Al2PAs (R3m, no. 160), neutral Al antisite on the As site, 28-atom supercell under +1.2% (0001) biaxial strain ({111} of the parent cubic lattice); r2SCAN+rVV10; theoretical gap between filled and empty levels: 0.300 eV
Al3InAsSb3 (R3m, no. 160), In-site Cd, site fraction 1/4; PBEsol (remark: doubtful: the moment doesn't fit the electron count, so bands are partly filled on this k-mesh); theoretical gap between filled and empty levels: 0.000 eV
GeSi11 (Pmm2, no. 25), neutral Si-site vacancy (site 6 of 7), 24 atoms/cell; HSEsol; theoretical gap between filled and empty levels: 0.000 eV
InGaAsBi (R3m, no. 160); optB88-vdW; theoretical gap between filled and empty levels: 0.000 eV
In2GaSbAs2 (P3m1), Ge substituting for Ga (next to 3 As and 1 Sb), 1 in 6; PW91; theoretical gap between filled and empty levels: 0.000 eV
Ge3Si (P-6m2); LDA; theoretical gap between filled and empty levels: 0.198 eV; theoretical widest gap near the Fermi level: 0.320 eV
Cu4BN2Cl (P4/mmm); WC; theoretical gap between filled and empty levels: 0.000 eV
Hf2GeSiO8 (I-4, no. 82), O-site N (next to 1 Ge), 6.25% N substitution; HSE06@PBE; theoretical gap between filled and empty levels: 2.909 eV; net spin moment of the cell: 1 μB; largest spin moment on one atom: 0.275 μB
YPtBi (yttrium platinum bismuthide) (R3m, no. 160), Pt-site Zn, -1.5% equibiaxial strain parallel to (111), Zn doping level 25%; PBE; theoretical gap between filled and empty levels: 0.000 eV
AlGa5As6 (P3m1, no. 156), Ga-site Pb (site 5 of 5), site fraction 1/15; r2SCAN; theoretical gap between filled and empty levels: 0.000 eV
Al4AsP3 (P-43m, no. 215), neutral As antisite on the Al site, 32 atoms/cell; PBE0@PBE; theoretical gap between filled and empty levels: 1.103 eV
Ga7PAs5Sb (Cm), neutral P-on-As antisite (site 3 of 5), 42-atom cell; PBEsol; theoretical gap between filled and empty levels: 0.000 eV
marcasite-type RuP2 (Pnnm), neutral Ru vacancy, 24-atom cell; PBEsol0; theoretical gap between filled and empty levels: 0.000 eV
GaIn4As5 (Cm, no. 8), In-site Hg (site 4 of 4), site fraction 1/12; LDA; theoretical gap between filled and empty levels: 0.000 eV
In4Sb3As (P-43m, no. 215), neutral Cu in an interstitial position, 32 atoms/cell; AM05; theoretical gap between filled and empty levels: 0.000 eV
RuNiSi2 (P21); PBE; theoretical gap between filled and empty levels: 0.000 eV